r2SCAN+rVV10 on rev-vdW-DF2 geometries gives an ordered monolayer of the aminosilane C10H17NSi (O-H* + R-SiMe2(NMe2) → O-SiMe2R* + HNMe2, R = phenyl) on silanol-terminated alpha-quartz SiO₂(0001) (9.7 OH nm⁻², all geminal) (remark: not checked against measurements; a small difference, which magnifies errors) an energy change per molecule added on taking the packing density from 1.95 to 2.44 per nm² (negative if energy is released) of -0.5 eV.
RPBE//rev-vdW-DF2 gives the bond scission of adsorbed Ni(PF₃)₄ that gives Ni(PF₃)₃* and PF₃* on the Si-terminated (111) surface of NiSi₂ (remark: only an estimate, as no saddle converged; the reactant is unbound in this method, so this means little) a reaction barrier measured from the adsorbed reactant of 1.70 eV.
TASK on r2SCAN geometries predicts that the IDB* inversion domain boundary on (101̄0) in GaN (#186) (3% out-of-plane compression, with work against the resulting constant stress counted in the energy, periodic array with 30 Å spacing) (remark: not checked against measurements) has a theoretical band gap of the perfect crystal of 3.151 eV.
HSE06 gives a Ti-site vacancy (VTi) in rutile TiO₂ (charge -3, spin 1/2, about C1 symmetry, nucleus: O with 2 Ti at 1.75 to 1.85 Å, 2.8 Å from the atom with the most spin) (remark: this charge is never the stable one) a ¹⁷O hyperfine coupling (Axx + Ayy + Azz)/3 of -4.11 MHz, a ¹⁷O anisotropic hfi parameter (A∥ − a)/2 of -3.46 MHz, a ¹⁷O CQ of -0.82 MHz, an EFG asymmetry parameter η of 0.13, a Voronoi spin population of the atom of 0.021 electrons and a spin-up minus spin-down s occupation in the atom's PAW sphere of 0.001 electrons.
ωB97M-V/SMD//B3LYP-D4 with no outer waters gives the aqueous conversion of [Y(HPO4)(H2O)8]⁺ (capped square antiprismatic, singlet, ligand bound by 1 phosphoryl O, protonated at phosphoryl O) to [Y(HPO4)(H2O)6]⁺ (capped trigonal prismatic, singlet, ligand bound by 1 phosphoryl O, protonated at phosphoryl O) (balanced by liquid water; ligand, in any protonation state: phosphate) (remark: not checked against measurements) a standard Gibbs energy change (ΔG°, 25 °C) of -4.4 kJ/mol.
HISS predicts that a silicon divacancy (VSi–VSi) in 4H-SiC (Si(h)–Si(h) pair, M = 6 μB (q = -2), M = 5 μB (q = -3), metastable at q = -2) (remark: the same atoms are lower as another defect; the spin is unsure; the pair isn't bound at some charges; this method missed its lab check) has a (3−/2−) defect level above the top of the valence band of 2.44 eV and a (3−/2−) defect level below the bottom of the conduction band of 1.24 eV.
HSE06 gives a N-on-Te substitution (NTe) in α-As₂Te₃ (Wyckoff position 4i, 3-fold coordinated by As, average bond length 2.80 Å) (remark: this charge state isn't settled) a dNN(N–As) at q = -1 of 1.90 angstrom and an off-centre displacement of the N atom at charge -1 of 1.06 angstrom.
scalar-relativistic r2SCAN predicts that an isolated pair of neutral Na and Sn atoms (lowest electronic state found, the interaction energy over the bare nuclei's repulsion) (remark: not checked against measurements; the basis may hold a barely bound electron too tightly) has a V(r)/[Z₁Z₂e²/(4πε₀r)] at a separation of 0.2 Å of 0.251.
r2SCAN+rVV10 gives C₂H₆ on the bare tungsten (110) surface (0.88 intact molecules per nm²) a net Bader charge of the adsorbate of -0.04 e and a work function shift upon adsorption of -0.45 eV.
HSE06 gives nitrogen substituting for oxygen in amorphous indium gallium zinc oxide (In:Ga:Zn = 3:1:1) (averaged over sites) (remark: a learned potential made the glass; not checked against measurements, and a related check on crystals missed) a (−/+) defect level above the top of the valence band of 1.72 eV.
scalar-relativistic r2SCAN gives a pair of neutral V and Cd atoms in vacuum (lowest electronic state identified) an energy gap between the two lowest electronic configurations found at 0.8 Å of 0.38 eV, an energy gap between the two lowest electronic configurations found at 0.9 Å of 0.37 eV, an energy gap between the two lowest electronic configurations found at 1 Å of 0.34 eV, an energy gap between the two lowest electronic configurations found at 1.1 Å of 0.83 eV, an energy gap between the two lowest electronic configurations found at 1.2 Å of 0.09 eV and an energy gap between the two lowest electronic configurations found at 1.3 Å of 0.45 eV.
DD-r2SCAN + one-dimensional multiphonon theory with HSE06 coupling gives N on the Si site (NSi) in β-Si₃N₄ (net magnetization 1 μB (q = 0), 0 μB (q = -1), metastable geometry for q = 0) (remark: from an extrapolated curve; other routes probably dominate; such values missed their lab check badly, and real capture can be far faster) a direct multiphonon-emission cross section for valence-band hole capture at room temperature, q = -1 of 5.9e-17 cm².